DFT results

- tetragonal Ba₂TiSi₂O₈(110)/tetragonal CuGaS₂(101) junction: r2SCAN+rVV10 with HSE06 band edges barrier height for holes going from the film to the substrate -2.94 eV, barrier height for electrons going from the substrate to the film 0.743 eV
- cubic Xe(110)/tetragonal Ba₂ZnN₂(110) junction: r2SCAN+rVV10 with HSE06 band edges barrier height for holes going from the film to the substrate -4.79 eV, barrier height for electrons going from the substrate to the film 0.998 eV
- cubic ScN(100)/hexagonal ZnO(10-10) junction: r2SCAN+rVV10 with HSE06 band edges barrier height for holes going from the film to the substrate 1.77 eV, barrier height for electrons going from the substrate to the film 0.176 eV
- cubic TiCoSb(110)/monoclinic ScTaO₄(110) junction, fit 2: r2SCAN+rVV10 with HSE06 band edges barrier height for holes going from the film to the substrate 3.87 eV, barrier height for electrons going from the substrate to the film -0.527 eV
- cubic K₂Pt(110)/tetragonal CuGaS₂(110) junction: r2SCAN+rVV10 with HSE06 band edges barrier height for holes going from the film to the substrate 0.000760 eV, barrier height for electrons going from the substrate to the film -0.358 eV
- cubic SrTiO₃(100)/orthorhombic BaTiO₃(100) junction: r2SCAN+rVV10 with HSE06 band edges barrier height for holes going from the film to the substrate 0.0893 eV, barrier height for electrons going from the substrate to the film -0.0905 eV; vs lab value: the interface of SrTiO3 with BaTiO3: valence band offset 0 eV (in size)
- P-4m2 InGaAs2(001) [zincblende (100)] on R-3m SrCN2(01-12): r2SCAN+rVV10 with HSE06 band edges barrier height for holes going from the film to the substrate 2.25 eV, barrier height for electrons going from the substrate to the film -1.60 eV
- cubic ZnSe(110)/tetragonal BaTiO₃(110) junction: r2SCAN+rVV10 with HSE06 band edges barrier height for holes going from the film to the substrate 2.63 eV, barrier height for electrons going from the substrate to the film 1.69 eV
- cubic CsPbBr₃(100)/TiO₂(100) [P4₂/mnm] junction: r2SCAN+rVV10 with HSE06 band edges barrier height for holes going from the film to the substrate 2.27 eV, barrier height for electrons going from the substrate to the film -0.0815 eV
- trigonal GaPO₄(0001)/hexagonal MoSe₂(0001) junction: r2SCAN+rVV10 with HSE06 band edges barrier height for holes going from the film to the substrate -2.89 eV, barrier height for electrons going from the substrate to the film 2.42 eV
- orthorhombic GeF₂(100)/tetragonal ZrO₂(001) junction: r2SCAN+rVV10 with HSE06 band edges barrier height for holes going from the film to the substrate 2.30 eV, barrier height for electrons going from the substrate to the film 1.75 eV
- tetragonal InGaAs₂(001) [zincblende (100)]/rock-salt MgO(100) junction: r2SCAN+rVV10 with HSE06 band edges barrier height for holes going from the film to the substrate 3.08 eV, barrier height for electrons going from the substrate to the film -3.06 eV
- hexagonal CdS(11-20)/cubic Sc₂O₃(100) junction: r2SCAN+rVV10 with HSE06 band edges barrier height for holes going from the film to the substrate 1.16 eV, barrier height for electrons going from the substrate to the film -2.33 eV
- monoclinic Cu₂SiSe₃(010)/fluorite CaF₂(110) junction: r2SCAN+rVV10 with HSE06 band edges barrier height for holes going from the film to the substrate 5.79 eV, barrier height for electrons going from the substrate to the film -2.29 eV
- trigonal SrZn₂P₂(0001)/hexagonal CdS(10-10) junction: r2SCAN+rVV10 with HSE06 band edges barrier height for holes going from the film to the substrate 0.990 eV, barrier height for electrons going from the substrate to the film 0.244 eV
- Cmc21 HfGeTe4(010) on F-43m GaN(110): r2SCAN+rVV10 with HSE06 band edges barrier height for holes going from the film to the substrate 1.80 eV, barrier height for electrons going from the substrate to the film -0.549 eV
- cubic AlAs(110)/orthorhombic Sb₂S₃(100) junction: r2SCAN+rVV10 with HSE06 band edges barrier height for holes going from the film to the substrate 0.892 eV, barrier height for electrons going from the substrate to the film 1.09 eV
- tetragonal AlInAs₂(100) [zincblende (110)]/hexagonal BN(0001) junction: r2SCAN+rVV10 with HSE06 band edges barrier height for holes going from the film to the substrate 1.47 eV, barrier height for electrons going from the substrate to the film -2.65 eV
- cubic CdTe(110)/tetragonal PbTiO₃(100) junction: r2SCAN+rVV10 with HSE06 band edges barrier height for holes going from the film to the substrate 1.38 eV, barrier height for electrons going from the substrate to the film -0.186 eV
- rhombohedral ZnSnF₆(01-12)/4H SiC(11-20) junction: r2SCAN+rVV10 with HSE06 band edges barrier height for holes going from the film to the substrate -3.98 eV, barrier height for electrons going from the substrate to the film -0.795 eV
- perovskite GdGaO₃(001)/antifluorite Mg₂Si(110) junction: r2SCAN+rVV10 with HSE06 band edges (remark: 4f levels left out) barrier height for holes going from the film to the substrate -3.71 eV, barrier height for electrons going from the substrate to the film 1.57 eV
- P-3m1 MgI2(0001) on Pnma CuSbS2(001): r2SCAN+rVV10 with HSE06 band edges barrier height for holes going from the film to the substrate -1.77 eV, barrier height for electrons going from the substrate to the film 0.728 eV
- cubic BeS(110)/trigonal SiO₂(01-11) junction: r2SCAN+rVV10 with HSE06 band edges barrier height for holes going from the film to the substrate 1.67 eV, barrier height for electrons going from the substrate to the film -2.12 eV
- orthorhombic CsS(011)/cubic GaAs(110) junction: r2SCAN+rVV10 with HSE06 band edges barrier height for holes going from the film to the substrate -0.271 eV, barrier height for electrons going from the substrate to the film 1.13 eV
- trigonal Ge₂Sb₂Te₅(0001)/wurtz-stannite Cu₂ZnSiS₄(010) junction: r2SCAN+rVV10 with HSE06 band edges barrier height for holes going from the film to the substrate 1.22 eV, barrier height for electrons going from the substrate to the film -1.15 eV
- tetragonal CuInS₂(101)/orthorhombic RuAs₂(010) junction, fit 2: r2SCAN+rVV10 with HSE06 band edges barrier height for holes going from the film to the substrate 0.211 eV, barrier height for electrons going from the substrate to the film 0.401 eV
- P41212 SiO2(101) on C2/c BiO2(100): r2SCAN+rVV10 with HSE06 band edges barrier height for holes going from the film to the substrate -1.98 eV, barrier height for electrons going from the substrate to the film 3.26 eV
- rhombohedral KTbS₂(0001)/trigonal MgI₂(0001) junction: r2SCAN+rVV10 with HSE06 band edges (remark: 4f levels left out) barrier height for holes going from the film to the substrate 3.55 eV, barrier height for electrons going from the substrate to the film 2.55 eV
- orthorhombic Si₂N₂O(110)/rhombohedral LaAlO₃(11-20) junction, fit 3: r2SCAN+rVV10 with HSE06 band edges barrier height for holes going from the film to the substrate 1.06 eV, barrier height for electrons going from the substrate to the film 2.47 eV
- Fd-3m ZnRh2O4(111) on Pmn21 Cu2HgSiS4(110): r2SCAN+rVV10 with HSE06 band edges barrier height for holes going from the film to the substrate -0.286 eV, barrier height for electrons going from the substrate to the film 1.01 eV
- TiO₂(100) [P4₂/mnm]/tetragonal NbO₂(100) junction: r2SCAN+rVV10 with HSE06 band edges barrier height for holes going from the film to the substrate -2.04 eV, barrier height for electrons going from the substrate to the film -0.177 eV
- vacancy-ordered double perovskite Cs₂ZrCl₆(110)/cubic InP(110) junction: r2SCAN+rVV10 with HSE06 band edges barrier height for holes going from the film to the substrate -2.91 eV, barrier height for electrons going from the substrate to the film 0.628 eV